[r2SCANh] Li6CdS4 [P-42m]: heat of formation = -1.36 eV per atom
[r2SCAN+U+rVV10] Mn(HCO2)2 [P21/c, #14]: heat of formation = -1.22 eV per atom